When the band of the bend of OH bonded to Si (mixed with the motion of the slab's own bonds; 2 modes per cell) at the reacting site after the step O-MoCl4* + BEt3 → O-MoEtCl3* + BEt2Cl (earlier: MoCl5 binds at O-H and loses Cl as HCl) on α-cristobalite SiO2(101) slab bearing 4.9 single silanols (≡Si-OH) per square nanometer of surface (lateral cell size 1.6 nm²) is calculated with DFT-PBEsol (remark: not checked against measurements; the product may have lower forms; less sure, as it couples to atoms that were held), the IR band intensity per simulation cell (electric field along the surface normal) is 52 km/mol.